Calculated properties

PBE predicts that a neutral H interstitial in Cu3Ga (P63/mmc) (24-atom cell) (remark: doubtful) has a near-Fermi-level density of states (DOS, window half-width ≈ 0.4 eV) of 0.262 states/eV per atom.
SevenNet-0+D3(BJ) (machine-learned potential) predicts that an atomically thin sheet of ordered W0.5Mo0.5Te2 (Cm, monoclinic) (layer count 2) has a cleavage energy of 0.6 J/m^2.
RPBE predicts that Ge substituting for As (site 1 of 2) in Na2LiGaAs2 (Cmce) (1 in 8) (remark: doubtful: the moment doesn't fit the electron count, so bands are partly filled on this k-mesh) has a total magnetization of the cell of 0.774 μB and a largest local magnetic moment (spin contribution) of 0.152 μB.
PBEsol gives a (111) slab of Au (roughly 12 angstroms thick) (remark: doubtful) an E_vac − E_F of 5.2 eV.
MACE-MPA-0 (machine-learned potential) gives a neutral nitrogen interstitial in Nb3CN2 (P-6m2, hexagonal) (24-atom cell, chemical potentials of the pure elements) an E_f of 2.0 eV.
PBEsol predicts that a phosphorus substitutional on nitrogen in delta′-NbN (1 of 18 replaced) has a near-Fermi-level density of states (DOS, window half-width ≈ 0.4 eV) of 0.238 states/eV per atom.
TASK predicts that HfMgAs2 (I-42d, tetragonal) has a hole effective mass m_h* harmonically averaged over directions of 1.541 mₑ.
PBEsol predicts that PtPdTe2 (11-20) (P-3m1, trigonal) (8.4 Å thick) has a surface energy of 0.6 J/m^2.
PBEsol gives Au4NI (100) (I-4m2, tetragonal) (3.6 Å thick) (remark: doubtful: the gap is so narrow that the bands may be crossed or inverted) a calculated minimum direct energy gap of 0.138 eV.
PBE predicts that MoTiN2 (10-10) (P-3m1, trigonal) (7.4 Å thick) has a near-Fermi-level density of states (DOS, window half-width ≈ 0.2 eV) of 0.586 states/eV per atom.
r²SCAN gives Hf2Ta3C5 (Immm) a formation energy of -0.9 eV atom⁻¹.
PBE gives diamond-cubic Ge (110) (4.1 Å film with H-terminated surfaces) a conduction band minimum below the vacuum level of 3.2 eV.